Calculated properties

the study of doping limits (r2SCAN, against HSE06's band edges) gives 2H-ScCuO2 a p-type doping limit above the VBM of -0.49 eV and an E_CBM − E_pin for n-type doping of 1.74 eV. the study of adsorption in HSE06 (starting from r2SCAN's structures) predicts that a (110)-oriented surface of AlCuNi2 [Fm-3m] has an E_ads of COOH (HSE06) of -1.47 eV, an E_ads of HCOO (HSE06) of -1.81 eV and a ΔE_ad(COOH) − ΔE_ad(HCOO) from hybrid DFT (HSE06) of 0.34 eV. DFT (r2SCAN) gives Ca2ZnAl2Si3 [P3m1] a density of 2.79 g/cc, an atomisation energy per atom of 3.76 eV atom⁻¹ and a density of states at the Fermi level of 0.135 per eV per atom. DFT (PBEsol) gives Al2CuCa2Si3 [P3m1] a shear modulus G of 32 GPa and an elastic modulus of 83 GPa. Experimentally, MnNiZnO4 (spinel, Fd-3m) has a saturation moment per atom of 0.124 μB. r2SCAN+U gives MnNiZnO4 [P4122] a largest site-resolved magnetic moment of 2.62 μ_B, a magnetisation μ_0M of 0.16 T and an energy by which FM order is favored over the best competing order of -17 meV per magnetic atom. r2SCAN+rVV10 predicts that SiS2 [C2/c] has a minimum energy separation to the next conduction band for states near the CBM of 0.00 eV, a lightest principal electron mass of 0.48 m_0, a largest principal value of the conduction-band effective mass tensor of 3.20 m_0, a magnitude of the exchange splitting of the conduction band edge of 0.00 eV, a splitting between the lowest and next conduction bands at the conduction band minimum of 0.12 eV and a minimum VB1–VB2 splitting over states near the VBM of 0.11 eV. DFT (r2SCAN) gives the (01-12) surface of Ti2TaGa2C2 [P-3m1] a γ_surf of 1.59 J/m^2. DFT (r2SCAN) predicts that a (011)-oriented surface of Pd3Ba2 [Cmce] has a γ_surf of 0.73 J/m^2. DFT (r2SCAN) gives ThTcCoSi2 [I-4m2] a cell volume per atom of 16.7 A^3/atom. DFT (r2SCAN) predicts that Re2Au4Al2Si [I4/mmm] has a net magnetization of 0.00 μB per atom. DFT (r2SCAN) gives a (110)-oriented surface of Ta2O5 [I4/m] an ionization potential of 7.31 eV. DFT (r2SCAN) predicts that Y4Ca3S8 [C2/m] has a cell volume per atom of 23.2 A^3/atom. DFT (r2SCAN) gives BiBa2SbO6 [R-3] a density of 7.41 g/cc, a signed distance to the hull of all other phases (positive above) of -42 meV atom⁻¹ and an atomisation energy per atom of 4.83 eV atom⁻¹. r2SCAN+rVV10 predicts that the (110) surface of La2Sb [I4/mmm] has a work function Φ of 2.85 eV. DFT (r2SCAN) predicts that Mg12Zn7Al2 [P-3] has a cell volume per atom of 18.6 A^3/atom. r2SCAN+rVV10 gives Mo2NbCuSe6 [P63/mcm] a shear modulus G of 42 GPa and an elastic modulus of 108 GPa.